## (110)-oriented Ni$_3$Fe surface (P4/mmm), 5.2 Å thick
BEEF-vdW results
DOS within ~0.2 eV of E$_F$: 1.283 states/eV per atom
spin polarisation in the vicinity of the Fermi level: -72.03 %
largest single-site spin moment (m$_{max}$): 2.975 Bohr magnetons

## (110)-oriented TaWN$_2$ surface (Cmc2$_1$), 4.1 Å thick
r2SCAN results
theoretical bandgap energy: 0.00 eV

## Ga$_3$Al$_2$N$_4$P (Cm), Pb$_{\mathrm{Ga}}$ defect (next to 4 N), sublattice concentration 1/9
r2SCAN results
substitution energy: 3.50 eV

## Y2NiZnO6 (R-3), (11-20) surface, 5.4 Å film
HISS results
theoretical min. direct gap: 2.727 eV

## sulphotsumoite (Bi$_3$Te$_2$S), Pb$_{\mathrm{Bi}}$ defect (next to 6 Te), sublattice concentration 1/18
r2SCAN+D3(BJ) results
unit cell dimension a: 4.311 Å
c: 23.87 Å
average distance from the dopant site to its 6 nearest neighbors: 3.194 Å
ΔV$_{atom}$/V$_{atom}$: -0.221 %

## CmO (Fm$\bar{3}$m)
TM results
remark: not the ground state
largest single-site spin moment (m$_{max}$): 6.372 Bohr magnetons

## B2 NiAl (Pm$\bar{3}$m), Mn$_{\mathrm{Ni}}$ defect, sublattice concentration 1/16
AM05 results
substitution energy: 1.03 eV

## (10$\bar{1}$1)-oriented Ca$_4$Ag$_2$Ga surface (R$\bar{3}$m), 8.8 Å thick
r2SCAN results
work function: 2.71 eV

## Nb$_3$S$_4$ (P$\bar{3}$m1), Sb$_{\mathrm{Nb}}$ defect (site 1 of 2), sublattice concentration 1/12
r2SCAN+D3(BJ) results
unit cell dimension a: 3.312 Å
c: 12.82 Å
average distance from the dopant site to its 6 nearest neighbors: 2.700 Å
ΔV$_{atom}$/V$_{atom}$: 2.849 %

## PtPd3P (C2/m)
r2SCAN+SOC results
DOS within ~0.2 eV of E$_F$: 0.417 states/eV per atom

## ZrPt8 (I4/mmm)
N12 results
DOS within ~0.4 eV of E$_F$: 0.871 states/eV per atom

## Ti2MoAl (P4/mmm), (110) surface, 11.4 Å film
HSE06 results
theoretical bandgap energy: 0.00 eV

## ScTi5Co6 (Immm), (001) surface, 18.9 Å film
PBEsol results
remark: doubtful
spin polarisation in the vicinity of the Fermi level: 7.42 %

## (100)-oriented HfTiZnGa surface (I$\bar{4}$m2), 8.2 Å thick
PBEsol results
work function: 4.04 eV

## In$_6$N$_5$As (P31m), As$_{\mathrm{In}}^{0}$ defect (site 2 of 3), 36-atom simulation cell
r2SCAN results
mean outward NN displacement Δr around the defect: -0.285 Å
largest host-atom relaxation distance: 0.292 Å

## (001)-oriented PtPd$_4$Cu$_4$ surface (I4/mmm), 7.4 Å thick
r2SCAN results
mean nearest-neighbor separation: 2.577 Å
distance between the top and bottom atomic planes of the slab: 5.663 Å
shortest interatomic distance d$_{min}$: 2.559 Å

## LaAgOSe (P4/nmm), neutral La interstitial, 32-atom cell
DD-r2SCANH results
theoretical largest gap near E$_F$: 2.175 eV
theoretical gap between the highest occupied and lowest unoccupied levels: 0.000 eV
net spin magnetisation per cell: 3 Bohr magnetons
largest single-site spin moment (m$_{max}$): 0.300 Bohr magnetons

## Co3NiPt4Se16 (P1)
r2SCAN results
remark: doubtful: it includes the strain energy of another functional's geometry
enthalpy of formation: -0.38 eV per atom

## Ru$_2$AlSi (P4/mmm)
rVV10 results
remark: doubtful: it includes the strain energy of another functional's geometry
enthalpy of formation: -0.61 eV per atom

## (110)-oriented Nb$_3$In surface (P4/mmm), 9.6 Å thick
optB86b-vdW results
work function: 4.77 eV

## (110)-oriented HfTiMoCo surface (F$\bar{4}$3m), 4.4 Å thick
PBEsol results
surface energy: 2.25 J/m2

## Ta5W (P4/mmm), (110) surface, 9.2 Å film
LDA results
work function: 4.54 eV

## HfNbSn (I4/mmm)
PBEsol results
softest optical mode frequency at q = 0 (negative if unstable): 66.91 1/cm

## Ca$_2$PF (Pmmn)
PBEsol results
V/N: 20.8 A^3/atom

## Ba$_3$AuAg$_3$, (100) slab, ≈11-Å-thick layer with the outermost Ag substituted by Cu, indices in the ordered crystal's lattice basis
PBEsol results
work function: 2.37 eV

## (10$\bar{1}$0)-oriented Y$_4$PdZn$_2$Al surface (R$\bar{3}$m), 4.3 Å thick
r2SCAN+SOC results
DOS within ~0.2 eV of E$_F$: 1.117 states/eV per atom

## Ba$_3$Mg$_4$Au$_4$ (Immm)
SevenNet-0 (machine-learned potential) results
bulk modulus K: 37 GPa

## VPt$_4$Pd$_2$ (C2/m)
r2SCAN results
V/N: 14.8 A^3/atom

## Au5Ag6Zn (Immm), (001) surface, 18.1 Å film
r2SCAN results
surface energy: 1.02 J/m2

## (10$\bar{1}$0)-oriented Ga$_6$P$_5$As surface (P31m), 11.6 Å thick
PET-MAD-S 1.6+D3(BJ) (machine-learned potential) results
surface energy: 0.94 J/m2

## RbO$_8$ (C2/m)
PBEsol results
remark: doubtful: the average over energy may be far from the value at the Fermi level itself, and can even change the other way
DOS within ~0.4 eV of E$_F$: 0.420 states/eV per atom

## (10$\bar{1}$0)-oriented Ti$_5$Ta surface (P$\bar{6}$2m), 17.4 Å thick
r2SCAN results
theoretical bandgap energy: 0.00 eV